Simulation summary

ordered Ga0.5Al0.5Sb in Pm, uniaxial strain ε = -0.8% along [010] | PBEsol | mh* (harmonic average over directions) 0.086 m_0 | strain energy 0.493 meV/atom | applied uniaxial stress (σ > 0 for tension) -0.654 GPa